formula; case; functional; remark; segregation energy from the film's middle (negative if favorable) [eV per Zr]
substrate-free HfO2 film with a thickness of 6 cation layers, cut parallel to the (001) plane of the polar Pca21 crystal; polar axis c, 1×2 cell, with 2 × (OH⁻ added on the positive face and H⁺ added on the negative face), doped with 1 Zr for Hf per 52 Å² cell, dopants in the outermost cation layer at the polarization's negative face; r2SCAN+rVV10; this method missed its lab check; -0.144